Calculations on an O atom (bonded to 4 Zn; 3.81 Å from the defect) at interstitial H (charge +1; as a hydroxyl; nearest metals Zn at 2.5 Å, In at 2.5 Å, Zn at 2.8 Å, In at 2.8 Å and Zn at 2.8 Å) in amorphous In-Ga-Zn oxide (In:Ga:Zn = 1:3:6) with DFT-r2SCAN (remark: such values missed their lab check; a learned potential made the glass) yield an electric quadrupole coupling constant C_Q of the O-17 nucleus of -2.26 MHz and a ηQ of 0.86.
Calculations on the Si-N bond-breaking reaction in wet etching of silicon nitride by aqueous HF plus H3O⁺ (cluster model Si(NH2)3-NHSi(NH2)3) (3 additional explicit water molecules, 1 M preassociated etchant, associative pathway) with PBE0-D3(BJ)/SMD//B3LYP-D4 (remark: this method missed its lab check; the change with temperature is unreliable; probably overstates the barrier, as another protonated group would leave first; ωB97M-V's Si-N barriers are far below those from measured etch rates) yield a common logarithm of the transition-state theory (TST) rate per bond per second with 1 molar pre-associated etchant at 80 °C of 4.6.
Calculations on Au on Si's site next to interstitial C in diamond cubic Si [Fd-3m] (charge -2, spin 1/2, about Cs symmetry, nucleus: Si with 4 Si at 2.33 to 2.37 Å, 3.29 Å from the atom with the most spin, mean of 2 alike) with DD-PBE0 on HSE06 geometries (remark: another electronic state than HSE06's; the isotropic part lacks core polarization) yield a Si-29 contact hyperfine constant of -49.0 MHz and a ²⁹Si anisotropic hyperfine parameter b (with A∥ = a + 2b) of -2.73 MHz.
Calculations on a carbon-for-aluminum substitution (C(Al)) in alpha-alumina [R-3c] (charge state 0, 1 unpaired spin, C displaced from the lattice site, defect density 1e20 cm⁻³) with PBEsol (partly with r2SCAN force constants) + T-matrix and Boltzmann transport (remark: the same calculation in r2SCAN missed its lab check; leaves out scattering by the defect's spin or reorientation) yield an in-plane (⊥ c) lattice thermal conductivity at 300 K of 30.7 W/(m·K) and a κL ∥ c at 300 K of 30.6 W/(m·K).